Calculated properties

Crystal  Symmetry  Functional  Remark  Result
Li4Tl3Sn  I4/mmm  DFT (r2SCAN)  -  mean Bader charge (Li) 0.87 e; mean Bader charge (Tl) -0.77 e; mean Bader charge (Sn) -1.15 e
NiAuAs4  P2_1/c  DFT (r2SCAN)  -  calculated band gap 0.00 eV
ZrCuInGa  Pmmm  DFT (r2SCAN)  -  formation energy -0.36 eV per atom
BiSnSbO6  P-31c  DFT (r2SCAN)  -  electrons per atom (filled shells, Bi 6s) 1.8; band centre from the valence band top (filled shells, Bi 6s) -8.36 eV; electrons per atom (filled shells, Bi 6p) 1.2; band centre from the valence band top (filled shells, Bi 6p) -4.13 eV; electrons per atom (filled shells, Sn 5s) 0.6; band centre from the valence band top (filled shells, Sn 5s) -6.90 eV
Li6NiF8  Fm-3m  r2SCAN+U  -  electrons per atom (filled shells, Ni 3d) 8.2; band centre from the valence band top (filled shells, Ni 3d) -1.63 eV; electrons per atom (filled shells, F 2p) 5.8; band centre from the valence band top (filled shells, F 2p) -2.99 eV
La2NiRuB2N2  P-4m2  DFT (r2SCAN)  metallic, and in good metals electrons carry most of the heat  bulk over shear modulus 2.39; longitudinal sound speed 5.99 km/s; transverse sound speed 3.10 km/s; mean sound speed 3.47 km/s; Debye temperature 435 K; minimum lattice thermal conductivity 1.2 W/(m K)
Sc2CuSi2  C2/m  DFT (r2SCAN)  -  field gradient Vzz (Cu) 1.29 ×10²¹ V/m²; field gradient's asymmetry (Cu) 0.72; quadrupole coupling size (Cu) 6.88 MHz; highest NQR line (Cu) 3.73 MHz
Mg4IrPdIn2  P-6m2  DFT (r2SCAN)  -  bulk modulus 84 GPa
CaPd3P2  C2/m  DFT (r2SCAN)  -  formation energy -0.83 eV per atom
Sc3In2Al  P4/mmm  DFT (r2SCAN)  -  field gradient Vzz (In) -12.9 ×10²¹ V/m²; field gradient's asymmetry (In) 0.00; quadrupole coupling size (In) 241 MHz; highest NQR line (In) 40.2 MHz; field gradient Vzz (Al) -2.58 ×10²¹ V/m²; field gradient's asymmetry (Al) 0.00
YPd14Au  P4/mmm  DFT (r2SCAN)  -  interband ε2 (0.5 eV) 96; interband ε2 (0.75 eV) 65; interband ε2 (1 eV) 46; interband ε2 (1.25 eV) 37; interband ε2 (1.5 eV) 30; interband ε2 (2 eV) 17
La6PdAg  I4/mmm  DFT (r2SCAN)  -  states at the Fermi level per eV per atom of its element (La 5d) 1.20; states at the Fermi level per eV per atom of its element (La 4f) 0.14; states at the Fermi level per eV per atom of its element (Pd 4d) 0.22; states at the Fermi level per eV per atom of its element (Ag 4d) 0.082